Simulation summary

formula	symmetry	case	functional	density of states within about 0.4 eV of the Fermi energy [states/eV per atom]	max. atomic spin moment m_s [μ_B]
Mg7V	I4/mmm	ε_biax = -2.4% in the (110) plane	LAK	0.407	2.777